When Au3Cu on InAlP2(001) is calculated with r2SCAN with HSE06 band edges (remark: this method failed its lab check), the barrier height ΦBn is 1.23 eV and the barrier height ΦBp is 1.00 eV.
We ran r2SCAN+rVV10 on Sb₂Se₂S (2L) (remark: this method failed a lab check: work of separation) and found that its work of adhesion is 0.295 J m-2.
When crystalline Tc on amorphous Al2O3 with 2 O/nm² between them is calculated with DFT-r2SCAN (remark: a learned potential made the glass; this method failed its lab check), the effective metal work function is 4.701 eV.
When single-layer molybdenum ditelluride on a hafnium ditelluride electrode is calculated with r2SCAN+rVV10, the unrelaxed work of separation W_sep is 0.264 J m-2, the interlayer spacing at the contact is 3.761 Å, the work function Φ of the contact is 4.876 eV and the sheet-induced vacuum level shift is -0.098 eV.
When a Ti₃Ir/AlGaN₂(101̄0) Schottky junction is calculated with r2SCAN with HSE06 band edges (remark: this method failed its lab check), the barrier height ΦBn is 1.64 eV and the barrier height ΦBp is 2.55 eV.
When a beryllium/aluminum nitride (101̄0) Schottky junction is calculated with r2SCAN with HSE06 band edges (remark: this method failed its lab check), the barrier height ΦBn is 2.83 eV and the barrier height ΦBp is 2.78 eV.
We ran r2SCAN+rVV10 on rhombohedral zinc metastannate (112̄0) grown on cubic aluminum phosphide (110) and found that its interfacial work of separation is 2.19 J m-2, its minimum interfacial distance is 1.67 Å and its interface dipole (ID) is 0.46 eV.
When a palladium ditelluride/aluminum nitride (0001̄) Schottky junction is calculated with DFT-r2SCAN, the interfacial energy is 1.81 J m-2.